Computed values

| crystal | case | theory | remark | result |
|---|---|---|---|---|
| N sitting interstitially at the (211) twin boundary in MoSi2 (C11b structure) | minimum-energy interstitial configuration, one solute per 0.85 nm² | DFT-r2SCAN | not checked against measurements | segregation energy from an interstitial site in bulk MoSi2 (negative if bound) -2.26 eV |
| interstitial F at the tetragonal MoSi2(110)/Ti-terminated TiN(111) interface | Γ = 1/0.71 atoms/nm², 4:9 interface supercell, twisted by 0.1°, TiN lattice strained 0.9% and 0.6% | RPBE | not checked against measurements; an idealized interface, with no sites tried inside the TiN | segregation energy from an interstitial site in bulk MoSi2 (negative if bound) (most stable site) -3.93 eV |
| interstitial H at the coincidence interface of tetragonal MoSi2(110) with Ti(0001) | A = 0.71 nm² per solute, coincidence lattice of 4:9 surface meshes, azimuthal rotation 0.1°, Ti strained by 2.8% and 2.5% | RPBE | not checked against measurements; an idealized interface, with no sites tried inside the Ti | segregation energy from an interstitial site in bulk MoSi2 (negative if bound) (most stable site) -1.75 eV |